Calculated properties

K-Mg-Cd-Sn compound K₄MgCdSn₂ (P-6m2), barium replacing potassium (Ba_K) (next to 4 K, 3 Mg and 4 Sn), 1 in 16
functional: PET-OMat-S (machine-learned potential)
substitution energy: -0.55 eV

InSn5 (Cmmm), (010) surface, 21.6 Å film
functional: HSE06
remark: doubtful: it includes the strain energy of another functional's geometry
surface energy: 0.45 J/m2

Mg₂₅Mn₂Se₂₇ (magnesium manganese selenide) (I-4m2), middle pair
functional: r2SCAN
net spin moment of the cell: 10 μB
largest spin moment on one atom: 4.466 μB
interaction energy of the pair (negative for attraction): -0.001 eV

Pt-Al compound Pt₂Al₃ (P-3m1), tungsten replacing platinum (W_Pt), 1 in 18
functional: AM05
remark: doubtful: it includes the strain energy of another functional's geometry
substitution energy: 4.53 eV

CaPd2Sn (Pmmn), neutral Pd vacancy, 32-atom cell, from the pure elements
functional: r2SCAN+SOC
remark: doubtful: it includes the strain energy of another functional's geometry
formation energy: 0.95 eV

InGaSb₂ (indium gallium antimonide) (Pmc2₁), (110) slab, 3.9 Å film
functional: SCAN+rVV10
ionization energy: 5.03 eV

CmAs (Fm-3m), (001) slab, 5.8 Å film
functional: HSE06
net magnetic moment: 3.50 μB/atom

CdZn₄S₅ (cadmium zinc sulfide) (Cm), neutral hydrogen interstitial (Hᵢ), 30-atom cell
functional: PBEsol
net spin moment of the cell: 0.926 μB
largest spin moment on one atom: 0.142 μB

ZnN₆ (zinc nitride) (C2)
functional: DD-RSH-CAM
calculated widest gap near the Fermi level: 7.525 eV
calculated gap between filled and empty levels: 7.525 eV

Ga₃Al₂N₂P₃ (Cm), (010) slab, 5.3 Å film
functional: r2SCAN
electron affinity: 4.46 eV

Ti₃Mo₂C₅ (titanium molybdenum carbide) (C2/m)
functional: HSE06
density of states within about 0.4 eV of the Fermi level: 0.281 states/eV per atom

Sn2GeBr6 (P-31m)
functional: rev-vdW-DF2
formation energy: -0.94 eV/atom

La-Rh-In-Sn compound La₃RhIn₃Sn₂ (P-62m), (10-10) slab, 19.9 Å film
functional: HSE06
work function: 3.24 eV

CaTiO₃ (calcium titanium trioxide) (R-3), (10-11) slab, 17.4 Å film
functional: HSE06
ionization energy: 5.94 eV

Cu3Au-type PtCu₃, erbium replacing platinum (Er_Pt), 1 in 8
functional: BEEF-vdW
density of states within about 0.4 eV of the Fermi level: 0.467 states/eV per atom
spin polarisation near the Fermi level: -24.42 %
net spin moment of the cell: 2.765 μB
largest spin moment on one atom: 2.582 μB

KCuSe (potassium copper selenide) (P6₃/mmc), phosphorus replacing selenium (P_Se), 1 in 8
functional: HSE06
remark: doubtful: a missing or small moment may come from starting with too little spin, or none
net spin moment of the cell: 0.000 μB
largest spin moment on one atom: 0.000 μB